Relaxed structures from a DFT study of a regular O atom near the interface of SiO2 on Si0.75Ge0.25(001) strained to Si

They can include metastable forms and reference structures, such as a clean host or a free molecule. Learned potentials proposed many of the starting structures, and made any amorphous part.

A reaction's end (Ge20H7O69Si113, charge +1), relaxed in r2SCAN:
209
Lattice="10.8886 0 0 0 10.8886 0 0.5327 0.1803 30.2467" pbc="T T T"
O 8.334 2.715 0.244
O 2.82 8.202 0.152
Si 4.404 4.121 0.629
Si 1.661 7.108 0.588
Si 3.941 9.324 0.623
Si 1.284 1.283 0.707
Si 7.454 7.381 0.748
Si 9.143 9.107 0.736
Si 7.255 1.572 0.753
Si 9.45 3.785 0.828
Si 2.815 5.421 1.839
Si 5.585 8.206 1.933
Si 2.831 0.044 1.964
Si 5.685 2.775 2.043
Si 8.324 5.528 1.956
Si 0.097 8.208 1.956
Si 8.294 10.853 2.084
Si 0.053 2.615 2.172
Si 4.207 6.778 3.248
Si 4.22 1.408 3.314
Si 1.506 4.076 3.31
Si 1.473 9.556 3.332
Si 7.003 4.154 3.385
Si 9.703 6.809 3.363
Si 6.856 9.553 3.396
Si 9.617 1.279 3.507
Si 2.873 8.174 4.641
Si 2.88 2.763 4.699
Ge 0.14 5.412 4.746
Ge 5.536 5.447 4.731
Si 8.3 8.189 4.697
Si 8.314 2.756 4.765
Ge 0.127 10.821 4.829
Ge 5.51 10.912 4.775
Ge 1.523 1.396 6.135
Si 4.195 4.079 6.145
Ge 1.537 6.833 6.113
Ge 6.947 6.84 6.13
Si 4.157 9.501 6.126
Ge 6.933 1.409 6.16
Si 9.665 4.059 6.164
Si 9.613 9.477 6.178
Si 11.016 2.723 7.541
Si 5.55 2.753 7.536
Si 2.868 5.445 7.524
Si 8.304 5.427 7.504
Si 11.006 8.149 7.515
Si 5.546 8.194 7.512
Si 2.847 10.874 7.516
Si 8.292 10.884 7.531
Si 4.189 1.376 8.86
Si 9.637 1.368 8.899
Si 1.516 4.062 8.877
Si 6.952 4.08 8.883
Si 4.201 6.832 8.89
Si 9.652 6.787 8.864
Si 1.481 9.51 8.868
Si 6.917 9.533 8.881
Si 8.295 8.156 10.202
Si 2.881 2.731 10.257
Si 8.297 2.739 10.278
Ge 5.563 5.432 10.262
Ge 11.005 5.397 10.251
Si 2.856 8.206 10.262
Ge 10.992 10.849 10.27
Ge 5.526 10.905 10.262
Ge 1.516 6.79 11.646
Si 9.593 9.47 11.625
Ge 1.538 1.343 11.657
Ge 6.89 1.411 11.697
Si 4.22 4.063 11.674
Si 9.66 4.055 11.683
Ge 6.955 6.83 11.667
Si 4.169 9.566 11.684
Si 11.035 2.685 13.014
Si 2.924 5.446 13.041
Si 10.947 8.106 12.979
Si 5.56 8.235 13.001
Si 8.225 10.812 12.975
Si 8.302 5.411 13.051
Si 2.863 10.9 13.143
Si 5.525 2.778 13.151
Si 9.614 1.264 14.242
Si 1.601 4.013 14.344
Si 1.41 9.424 14.32
Si 9.57 6.849 14.424
Si 4.29 6.863 14.379
Si 6.882 9.532 14.434
Si 6.966 4.124 14.49
Si 4.177 1.434 14.577
Ge 10.835 5.182 15.537
Si 10.908 10.751 15.598
Si 8.322 2.591 15.67
Si 2.853 8.187 15.689
Si 8.264 8.228 15.829
Ge 5.802 5.738 15.855
Ge 5.582 10.928 15.91
Si 3.021 2.998 15.977
O 1.093 0.887 16.308
H 0.875 5.933 16.672
Si 10.005 3.52 16.976
Si 4.267 4.593 17.113
Si 3.982 9.63 17.113
Si 9.447 9.748 17.11
Si 7.301 1.13 17.184
Si 2.057 6.752 17.334
Si 0.802 1.985 17.464
O 2.277 2.674 17.461
Ge 6.962 7.176 17.536
O 8.385 10.882 17.665
O 3.135 5.634 17.755
H 3.023 10.53 17.812
H 9.62 4.075 18.279
O 5.08 3.939 18.352
O 10.047 8.961 18.42
O 6.871 2.002 18.489
O 1.197 7.277 18.581
Si 5.363 8.582 18.634
O 11.205 1.191 18.781
Si 6.376 3.397 19.147
O 7.593 4.48 19.178
O 9.644 6.427 19.204
Si 10.66 7.703 19.244
Si 8.057 6.032 19.418
O 5.944 9.884 19.463
O 4.748 7.558 19.763
Si 10.94 1.259 20.379
O 5.885 3.117 20.638
O 9.351 1.216 20.737
O 11.014 8.176 20.737
O 0.708 2.64 20.86
O 4.656 0.815 21.032
O 7.79 6.344 20.995
Si 5.653 10.438 20.972
O 0.719 10.807 21.01
O 3.288 3.015 21.233
Si 4.573 7.689 21.381
Si 4.733 2.37 21.492
O 1.606 5.005 21.612
O 7.056 10.929 21.568
O 3.045 7.303 21.729
Si 10.942 9.489 21.688
Si 1.806 3.386 21.78
O 4.96 9.215 21.786
Si 8.601 0.312 21.872
O 9.367 9.777 21.935
O 5.535 6.672 22.17
Si 7.03 6.124 22.427
Si 2.335 6.103 22.556
O 7.006 4.566 22.882
O 5.217 2.555 23.024
O 0.809 9.204 23.072
O 8.717 1.059 23.286
O 1.529 2.85 23.272
O 3.478 5.277 23.345
O 7.688 6.995 23.617
O 1.335 6.712 23.657
Si 6.211 3.533 23.863
H 1.963 3.253 24.032
Si 0.664 8.07 24.217
O 10.01 7.756 24.472
O 7.194 2.598 24.735
Si 8.08 1.243 24.755
O 5.345 4.417 24.903
Si 3.912 5.151 24.89
Si 8.578 7.238 24.95
O 7.188 10.818 25.135
O 2.745 4.218 25.531
O 4.016 6.606 25.567
O 1.343 8.578 25.57
O 9.316 1.445 25.773
O 8.719 5.83 25.752
O 7.965 8.391 25.915
O 5.443 8.843 25.936
H 2.794 10.601 26.044
Si 6.883 9.577 26.146
O 0.754 2.707 26.379
Si 4.543 7.689 26.655
Si 2.14 9.45 26.676
Si 2.029 3.586 26.837
Si 10.157 2.255 26.884
O 9.358 3.63 27.224
Si 8.965 5.207 27.229
O 3.266 8.445 27.307
O 3.109 2.638 27.57
O 6.922 10.209 27.643
O 5.278 4.176 27.651
O 1.623 4.809 27.801
O 5.404 6.856 27.756
O 1.102 9.99 27.795
O 10.175 6.053 27.929
O 5.365 1.468 27.967
O 10.359 1.22 28.121
O 7.598 5.374 28.065
Si 4.56 2.841 28.246
Si 6.015 5.466 28.328
Si 6.151 0.257 28.714
Si 0.579 5.555 28.779
Si 11.02 10.79 28.81
O 9.907 9.763 29.405
O 1.382 6.758 29.5
O 5.105 10.216 29.534
H 7.702 7.33 29.561
O 7.222 0.957 29.693
O 4.411 3.134 29.836
O 10.925 4.477 29.847
O 5.756 5.386 29.935
H 2.337 2.401 29.957
O 0.944 0.346 30.131

A reaction's end (Ge20H7O69Si113, charge +1), relaxed in r2SCAN:
209
Lattice="10.8886 0 0 0 10.8886 0 0.5327 0.1803 30.2467" pbc="T T T"
O 8.335 2.717 0.247
O 2.821 8.204 0.152
Si 4.403 4.124 0.63
Si 1.661 7.11 0.588
Si 3.942 9.327 0.623
Si 1.284 1.288 0.703
Si 9.146 9.107 0.743
Si 7.256 1.573 0.754
Si 9.449 3.788 0.833
Si 7.457 7.383 0.754
Si 2.816 5.424 1.84
Si 5.587 8.211 1.935
Si 2.833 0.049 1.961
Si 5.688 2.778 2.044
Si 8.327 5.532 1.962
Si 0.102 8.211 1.96
Si 8.297 10.857 2.087
Si 0.057 2.619 2.173
Si 4.211 6.783 3.249
Si 4.223 1.412 3.315
Si 1.509 4.081 3.313
Si 1.478 9.563 3.332
Si 7.007 4.158 3.388
Si 9.708 6.813 3.368
Si 6.859 9.558 3.4
Si 9.622 1.285 3.509
Si 2.881 8.183 4.641
Si 2.886 2.769 4.7
Ge 5.542 5.455 4.732
Si 8.306 8.196 4.7
Ge 5.516 0.031 4.778
Si 8.321 2.764 4.768
Ge 0.148 5.419 4.753
Ge 0.134 10.828 4.829
Ge 1.53 1.403 6.138
Si 4.202 4.087 6.145
Ge 1.548 6.845 6.115
Ge 6.954 6.846 6.133
Si 4.164 9.508 6.129
Ge 6.941 1.417 6.163
Si 9.671 4.065 6.169
Si 9.622 9.485 6.179
Si 0.137 2.731 7.545
Si 5.561 2.765 7.537
Si 8.311 5.436 7.51
Si 2.882 5.46 7.524
Si 5.556 8.202 7.514
Si 11.017 8.161 7.518
Si 2.855 10.882 7.519
Si 8.306 10.895 7.532
Si 4.199 1.389 8.857
Si 9.649 1.376 8.908
Si 1.525 4.083 8.871
Si 6.961 4.088 8.892
Si 4.22 6.838 8.898
Si 9.664 6.796 8.865
Si 1.49 9.522 8.875
Si 6.932 9.542 8.877
Si 2.898 2.761 10.244
Si 8.312 8.17 10.201
Si 8.311 2.751 10.286
Ge 5.586 5.445 10.283
Ge 11.011 5.405 10.255
Si 2.865 8.209 10.26
Ge 5.545 10.919 10.252
Ge 11.006 10.863 10.286
Ge 1.544 1.401 11.644
Si 9.605 9.475 11.637
Ge 6.905 1.419 11.697
Si 4.231 4.074 11.685
Si 9.67 4.069 11.697
Ge 1.523 6.796 11.651
Ge 7.004 6.834 11.683
Si 4.188 9.574 11.661
Si 11.045 2.716 13.04
Si 10.95 8.098 12.993
Si 5.588 8.246 12.978
Si 8.237 10.823 12.983
Si 2.906 5.435 13.052
Si 8.356 5.434 13.098
Si 2.895 10.953 13.081
Si 5.55 2.791 13.155
Si 1.419 9.507 14.226
Si 9.618 1.284 14.253
Si 4.317 6.852 14.336
Si 1.576 4.04 14.4
Si 6.901 9.523 14.432
Si 6.991 4.136 14.503
Si 9.652 6.819 14.512
Si 4.207 1.425 14.558
Si 2.99 8.377 15.498
Si 10.916 10.755 15.588
Si 8.361 2.625 15.701
Ge 11.031 5.321 15.798
Si 8.272 8.215 15.832
Si 3.025 2.954 15.946
Ge 5.79 5.738 15.857
Ge 5.614 10.928 15.903
O 1.093 0.881 16.315
H 1.983 7.541 16.394
Si 10.044 3.555 17.015
Si 4.242 4.56 17.069
Si 3.987 9.667 17.126
Si 9.454 9.733 17.105
Si 7.329 1.138 17.185
Si 1.652 6.273 17.331
Si 0.814 1.981 17.473
O 2.304 2.645 17.452
Ge 6.931 7.177 17.527
O 3.067 5.593 17.655
O 8.412 10.887 17.67
H 3.006 10.583 17.767
O 5.035 3.93 18.335
H 9.628 3.983 18.361
O 10.073 8.927 18.398
O 6.836 1.985 18.486
O 1.093 7.072 18.598
Si 5.334 8.563 18.639
O 0.333 1.175 18.786
Si 6.326 3.38 19.135
O 7.538 4.465 19.166
O 9.553 6.415 19.232
Si 10.605 7.652 19.252
Si 7.973 6.019 19.421
O 5.92 9.863 19.467
O 4.727 7.539 19.77
Si 10.92 1.238 20.377
O 5.831 3.108 20.626
O 9.326 1.184 20.719
O 11.002 8.154 20.724
O 0.665 2.623 20.878
O 4.627 0.797 21.024
O 7.706 6.333 20.995
Si 5.626 10.421 20.974
O 0.698 10.787 21.013
O 3.244 2.987 21.247
Si 4.534 7.678 21.387
Si 4.695 2.35 21.49
O 1.573 4.987 21.617
O 7.029 10.911 21.573
O 3.005 7.289 21.725
Si 10.92 9.465 21.679
Si 1.765 3.368 21.795
O 4.922 9.204 21.787
Si 8.58 0.287 21.863
O 9.341 9.748 21.918
O 5.482 6.669 22.203
Si 6.977 6.112 22.439
Si 2.304 6.087 22.558
O 6.963 4.55 22.878
O 5.191 2.528 23.019
O 0.785 9.183 23.065
O 8.711 1.033 23.277
O 1.487 2.843 23.291
O 3.45 5.26 23.344
O 7.653 6.974 23.625
O 1.31 6.694 23.665
Si 6.181 3.507 23.858
H 1.926 3.247 24.048
Si 0.636 8.054 24.215
O 9.979 7.745 24.459
Si 8.075 1.228 24.746
O 7.178 2.577 24.719
O 5.315 4.386 24.902
Si 3.892 5.138 24.887
Si 8.554 7.223 24.95
O 7.186 10.803 25.132
O 2.722 4.217 25.535
O 4.015 6.596 25.557
O 1.309 8.568 25.57
O 9.309 1.446 25.763
O 8.709 5.817 25.752
O 7.947 8.373 25.921
O 5.429 8.842 25.938
H 2.779 10.581 26.026
Si 6.873 9.568 26.148
O 0.745 2.702 26.393
Si 4.531 7.681 26.649
Si 2.121 9.438 26.667
Si 2.021 3.582 26.847
Si 10.144 2.249 26.884
O 9.344 3.622 27.228
Si 8.959 5.201 27.231
O 3.246 8.429 27.295
O 3.109 2.637 27.571
O 6.919 10.206 27.642
O 5.278 4.175 27.652
O 1.624 4.806 27.812
O 5.394 6.854 27.753
O 1.095 9.989 27.792
O 10.173 6.047 27.924
O 5.366 1.469 27.968
O 10.34 1.209 28.118
O 7.594 5.379 28.069
Si 4.56 2.841 28.248
Si 6.01 5.467 28.329
Si 6.151 0.256 28.714
Si 0.575 5.556 28.782
Si 11.015 10.787 28.808
O 9.909 9.757 29.411
O 1.377 6.762 29.503
O 5.105 10.216 29.533
H 7.707 7.331 29.566
O 7.223 0.956 29.694
O 4.412 3.134 29.838
O 10.921 4.48 29.851
O 5.751 5.39 29.935
H 2.336 2.407 29.954
O 0.943 0.354 30.125

A reaction's end (Ge20H7O69Si113, charge +1), relaxed in r2SCAN:
209
Lattice="10.8886 0 0 0 10.8886 0 0.5327 0.1803 30.2467" pbc="T T T"
O 2.818 8.205 0.146
O 8.332 2.717 0.243
Si 4.406 4.123 0.633
Si 1.659 7.11 0.588
Si 3.939 9.326 0.623
Si 1.286 1.29 0.708
Si 9.145 9.111 0.743
Si 7.254 1.574 0.757
Si 9.447 3.789 0.827
Si 7.455 7.386 0.755
Si 2.816 5.425 1.841
Si 5.584 8.213 1.937
Si 2.832 0.048 1.965
Si 5.687 2.778 2.048
Si 8.326 5.533 1.961
Si 0.1 8.212 1.96
Si 8.295 10.859 2.09
Si 0.053 2.622 2.172
Si 4.22 1.412 3.319
Si 1.506 4.083 3.314
Si 4.207 6.785 3.253
Si 1.475 9.562 3.336
Si 7.005 4.159 3.391
Si 9.705 6.814 3.369
Si 6.856 9.56 3.402
Si 9.619 1.288 3.511
Si 2.875 8.182 4.647
Si 2.882 2.77 4.703
Ge 5.538 5.456 4.735
Si 8.302 8.197 4.702
Ge 5.513 0.032 4.783
Si 8.317 2.765 4.773
Ge 0.144 5.422 4.756
Ge 0.13 10.831 4.832
Ge 1.525 1.404 6.142
Si 4.197 4.088 6.149
Ge 1.54 6.845 6.125
Ge 6.949 6.848 6.137
Si 4.159 9.51 6.134
Ge 6.936 1.419 6.17
Si 9.667 4.069 6.174
Si 9.615 9.487 6.182
Si 0.133 2.734 7.55
Si 5.553 2.767 7.543
Si 8.307 5.439 7.515
Si 2.875 5.456 7.533
Si 5.549 8.203 7.52
Si 11.008 8.166 7.525
Si 2.849 10.884 7.525
Si 8.299 10.895 7.538
Si 4.19 1.391 8.866
Si 9.644 1.379 8.91
Si 1.52 4.077 8.886
Si 6.953 4.093 8.895
Si 4.21 6.84 8.902
Si 9.655 6.803 8.874
Si 1.482 9.527 8.883
Si 6.923 9.543 8.886
Si 8.299 8.171 10.216
Si 2.889 2.75 10.267
Si 8.305 2.754 10.286
Ge 5.575 5.448 10.287
Ge 11.008 5.412 10.258
Si 2.855 8.21 10.267
Ge 5.532 10.919 10.26
Ge 11.001 10.873 10.295
Si 9.599 9.483 11.64
Ge 1.54 1.387 11.682
Ge 6.895 1.423 11.697
Si 4.223 4.079 11.694
Si 9.662 4.075 11.692
Ge 1.517 6.798 11.663
Ge 6.978 6.838 11.696
Si 4.172 9.576 11.671
Si 11.042 2.741 13.046
Si 10.941 8.108 12.996
Si 5.558 8.248 12.994
Si 8.23 10.834 12.984
Si 2.911 5.445 13.069
Si 8.337 5.43 13.09
Si 2.874 10.915 13.126
Si 5.542 2.79 13.158
Si 9.611 1.31 14.241
Si 1.422 9.444 14.293
Si 1.562 4.073 14.422
Si 4.272 6.893 14.374
Si 6.88 9.538 14.424
Si 6.986 4.132 14.505
Si 9.638 6.814 14.486
Si 4.194 1.428 14.559
Si 10.91 10.775 15.553
Si 8.378 2.645 15.715
Si 2.82 8.205 15.699
Ge 11.042 5.408 15.833
Ge 5.778 5.741 15.839
Si 8.259 8.215 15.798
Si 3.024 2.965 15.949
Ge 5.599 10.935 15.905
O 1.082 0.882 16.313
Si 10.075 3.598 17.013
Si 1.864 6.526 17.018
Si 9.442 9.751 17.038
Si 4.238 4.576 17.073
Si 3.973 9.647 17.101
Si 7.33 1.14 17.177
Si 0.82 1.994 17.461
O 2.322 2.626 17.458
Ge 6.934 7.18 17.507
O 3.045 5.597 17.653
O 8.405 10.873 17.671
H 3.04 10.558 17.823
O 5.036 3.956 18.346
O 10.144 8.913 18.301
H 9.656 3.976 18.375
O 6.835 1.989 18.482
O 1.216 7.1 18.621
Si 5.341 8.578 18.607
O 11.21 1.195 18.778
Si 6.33 3.386 19.124
O 7.552 4.466 19.164
O 9.596 6.419 19.201
Si 10.581 7.687 19.226
H 1.877 6.988 19.333
Si 7.989 6.022 19.391
O 5.949 9.846 19.474
O 4.683 7.556 19.729
Si 10.914 1.253 20.364
O 5.838 3.11 20.618
O 9.323 1.18 20.719
O 11.061 8.172 20.673
O 0.655 2.633 20.885
O 4.64 0.793 21.017
O 7.757 6.343 20.975
Si 5.633 10.413 20.968
O 0.706 10.803 21.001
O 3.246 2.977 21.238
Si 4.542 7.674 21.35
Si 4.704 2.348 21.477
O 1.589 4.988 21.608
O 7.03 10.894 21.592
O 3.005 7.255 21.666
Si 10.937 9.478 21.658
Si 1.772 3.363 21.79
O 4.91 9.197 21.774
Si 8.586 0.265 21.853
O 9.35 9.718 21.858
O 5.502 6.661 22.143
Si 6.999 6.114 22.407
Si 2.325 6.076 22.561
O 6.975 4.554 22.849
O 5.195 2.534 23.007
O 0.792 9.173 23.039
O 8.751 0.972 23.283
O 1.495 2.857 23.291
O 3.478 5.265 23.341
O 7.653 6.978 23.605
O 1.338 6.704 23.659
Si 6.201 3.508 23.833
H 1.956 3.243 24.046
Si 0.64 8.056 24.205
O 9.985 7.732 24.43
Si 8.093 1.216 24.736
O 7.213 2.573 24.668
O 5.343 4.382 24.89
Si 3.918 5.131 24.889
Si 8.555 7.224 24.933
O 7.182 10.812 25.135
O 2.743 4.211 25.529
O 4.035 6.591 25.553
O 1.303 8.586 25.554
O 8.708 5.822 25.74
O 9.32 1.443 25.758
O 7.956 8.384 25.897
O 5.434 8.841 25.94
H 2.785 10.582 26.029
Si 6.877 9.572 26.148
O 0.752 2.707 26.382
Si 4.537 7.679 26.651
Si 2.121 9.441 26.666
Si 2.029 3.583 26.843
Si 10.153 2.252 26.878
O 9.348 3.625 27.211
Si 8.962 5.204 27.22
O 3.241 8.42 27.281
O 3.112 2.637 27.57
O 5.279 4.176 27.647
O 6.923 10.204 27.643
O 1.627 4.812 27.8
O 5.396 6.854 27.756
O 1.093 9.987 27.787
O 10.178 6.049 27.909
O 5.37 1.468 27.964
O 10.35 1.214 28.112
O 7.596 5.38 28.057
Si 4.564 2.84 28.249
Si 6.014 5.465 28.33
Si 6.152 0.255 28.716
Si 0.576 5.556 28.775
Si 11.017 10.79 28.809
O 9.909 9.764 29.41
O 1.376 6.759 29.499
O 5.102 10.214 29.529
H 7.705 7.335 29.566
O 7.223 0.955 29.695
O 4.417 3.135 29.836
O 10.914 4.477 29.836
O 5.759 5.385 29.934
H 2.34 2.41 29.961
O 0.951 0.356 30.119

A reaction's end (Ge20H7O69Si113, charge +1), relaxed in HSE06:
209
Lattice="10.8886 0 0 0 10.8886 0 0.5327 0.1803 30.2467" pbc="T T T"
O 2.829 8.193 0.181
O 8.332 2.714 0.275
Si 4.412 4.127 0.64
Si 1.671 7.099 0.609
Si 3.947 9.317 0.646
Si 1.29 1.27 0.718
Si 7.256 1.568 0.772
Si 7.466 7.378 0.778
Si 9.155 9.107 0.756
Si 9.45 3.78 0.852
Si 2.829 5.421 1.858
Si 2.827 0.03 1.982
Si 8.327 5.523 1.981
Si 0.103 8.2 1.97
Si 5.593 8.201 1.952
Si 5.683 2.769 2.053
Si 8.298 10.85 2.098
Si 0.061 2.606 2.18
Si 4.217 1.403 3.322
Si 1.514 4.069 3.315
Si 4.214 6.778 3.265
Si 1.475 9.545 3.348
Si 7.002 4.147 3.397
Si 9.707 6.806 3.377
Si 6.862 9.55 3.407
Si 9.621 1.277 3.516
Si 2.883 2.759 4.706
Ge 5.538 5.443 4.742
Si 2.878 8.169 4.652
Si 8.304 8.187 4.704
Si 8.317 2.753 4.771
Ge 0.147 5.405 4.75
Ge 0.127 10.815 4.837
Ge 5.511 10.909 4.78
Ge 1.525 1.393 6.141
Ge 1.54 6.827 6.119
Ge 6.95 6.838 6.136
Si 4.159 9.498 6.132
Ge 6.935 1.406 6.164
Si 4.196 4.074 6.152
Si 9.667 4.055 6.166
Si 9.612 9.473 6.185
Si 11.015 2.721 7.542
Si 5.552 2.751 7.537
Si 2.87 5.44 7.528
Si 8.309 5.423 7.504
Si 11.007 8.146 7.516
Si 5.546 8.192 7.514
Si 2.85 10.87 7.518
Si 8.293 10.881 7.533
Si 4.19 1.374 8.857
Si 9.636 1.367 8.897
Si 1.516 4.059 8.875
Si 6.956 4.077 8.879
Si 4.201 6.831 8.888
Si 9.652 6.785 8.861
Si 1.482 9.506 8.864
Si 6.917 9.531 8.88
Si 2.882 2.728 10.249
Ge 11.005 5.396 10.246
Si 8.295 8.153 10.195
Si 8.296 2.737 10.274
Ge 5.566 5.43 10.254
Si 2.855 8.205 10.256
Ge 10.992 10.847 10.262
Ge 5.527 10.904 10.258
Ge 1.539 1.341 11.647
Ge 1.515 6.79 11.642
Si 9.592 9.469 11.615
Ge 6.89 1.41 11.695
Si 4.221 4.059 11.661
Si 9.658 4.055 11.674
Ge 6.955 6.83 11.658
Si 4.165 9.565 11.675
Si 11.034 2.686 12.999
Si 2.93 5.443 13.024
Si 8.3 5.41 13.038
Si 10.944 8.112 12.97
Si 5.555 8.234 12.986
Si 8.227 10.806 12.967
Si 5.518 2.777 13.143
Si 2.861 10.897 13.134
Si 9.617 1.265 14.226
Si 1.607 4.009 14.32
Si 1.408 9.428 14.311
Si 4.287 6.862 14.362
Si 9.562 6.855 14.406
Si 6.875 9.528 14.418
Si 6.96 4.124 14.472
Si 4.17 1.43 14.565
Ge 10.839 5.184 15.496
Si 8.312 2.585 15.64
Si 10.901 10.752 15.586
Si 2.846 8.177 15.669
Ge 5.8 5.74 15.839
Si 8.245 8.22 15.812
Ge 5.572 10.918 15.895
Si 3.01 2.992 15.959
O 1.073 0.87 16.328
H 0.854 5.895 16.68
Si 9.993 3.525 16.93
Si 4.258 4.59 17.089
Si 3.977 9.614 17.101
Si 9.428 9.742 17.079
Si 7.293 1.129 17.157
Si 2.039 6.735 17.303
O 2.259 2.679 17.434
Si 0.785 1.996 17.452
Ge 6.952 7.169 17.53
O 8.375 10.881 17.632
O 3.124 5.629 17.724
H 3.015 10.516 17.788
H 9.604 4.109 18.219
O 5.08 3.942 18.323
O 10.035 8.948 18.377
O 6.865 2.011 18.453
O 1.179 7.269 18.542
Si 5.355 8.579 18.635
O 11.18 1.249 18.788
Si 6.369 3.397 19.123
O 7.588 4.476 19.164
O 9.634 6.431 19.201
Si 10.651 7.704 19.213
Si 8.053 6.024 19.414
O 5.928 9.886 19.455
O 4.76 7.56 19.773
Si 10.927 1.29 20.386
O 5.867 3.114 20.607
O 11.022 8.199 20.692
O 9.342 1.245 20.755
O 0.697 2.66 20.884
O 4.645 0.819 21.017
O 7.787 6.326 20.989
Si 5.645 10.445 20.96
O 0.705 10.827 20.99
O 3.279 3.018 21.233
Si 4.585 7.699 21.389
Si 4.724 2.372 21.473
O 7.048 10.941 21.549
O 1.612 5.013 21.637
Si 10.931 9.502 21.65
O 3.063 7.302 21.735
Si 1.805 3.395 21.795
O 4.955 9.229 21.782
Si 8.591 0.312 21.863
O 9.353 9.776 21.883
O 5.561 6.708 22.191
Si 7.045 6.129 22.431
Si 2.341 6.118 22.569
O 6.989 4.575 22.889
O 5.219 2.555 22.999
O 0.784 9.219 23.038
O 8.712 1.012 23.297
O 1.54 2.853 23.285
O 3.477 5.295 23.366
O 7.743 6.982 23.61
O 1.338 6.746 23.653
Si 6.2 3.525 23.853
H 1.964 3.26 24.046
Si 0.673 8.107 24.205
O 10.032 7.788 24.516
O 7.19 2.586 24.707
Si 8.076 1.235 24.758
O 5.325 4.381 24.906
Si 3.91 5.143 24.905
Si 8.6 7.248 24.959
O 7.18 10.824 25.165
O 2.731 4.227 25.545
O 1.387 8.651 25.522
O 4.039 6.59 25.589
O 9.312 1.462 25.767
O 8.746 5.847 25.768
O 7.955 8.394 25.909
O 5.441 8.838 25.963
H 2.839 10.635 26.116
Si 6.877 9.577 26.165
O 0.758 2.7 26.397
Si 4.543 7.68 26.675
Si 2.156 9.468 26.684
Si 10.156 2.254 26.885
Si 2.029 3.584 26.851
O 9.366 3.634 27.227
Si 8.978 5.211 27.239
O 3.255 8.43 27.307
O 3.122 2.648 27.575
O 5.301 4.169 27.667
O 6.912 10.205 27.662
O 1.617 4.794 27.824
O 5.399 6.849 27.78
O 1.09 9.977 27.791
O 5.361 1.467 28.001
O 10.184 6.047 27.953
O 10.348 1.203 28.109
O 7.606 5.385 28.064
Si 4.567 2.846 28.262
Si 6.026 5.464 28.342
Si 6.151 0.254 28.738
Si 0.582 5.545 28.803
Si 11.019 10.783 28.808
O 9.918 9.76 29.427
O 1.396 6.737 29.528
H 7.719 7.319 29.593
O 5.113 10.215 29.566
O 7.223 0.954 29.713
O 4.402 3.155 29.845
O 10.921 4.477 29.874
O 5.776 5.379 29.947
H 2.376 2.388 29.989
O 0.953 0.356 30.115
